r²SCAN predicts that largely disordered Pb3Mo on amorphous HfO2 with 4.5 O/nm² between them (remark: a learned potential made the glass) has a work function of the parted electrode of 4.531 eV.

r²SCAN gives TiOs/β-Ga2O3(100) an interface energy of -1.42 J/m².

r²SCAN gives Sb/AlGaN2(0001) an interface energy of 1.28 J/m².

r²SCAN gives RhGe/InAlP2(001) an interface energy of 0.80 J/m².